Calculated properties

| compound | space group | case | theory | result |
|---|---|---|---|---|
| TiNbCN | P4/mmm, #123 | (110) slab, film thickness 4.3 Å | DFT-PBEsol | work function Φ 3.1 eV |
| InBP2 | P3m1, #156 | (11-20) slab, film thickness 5.4 Å | DFT-PBEsol | surface energy γ 0.4 J/m2 |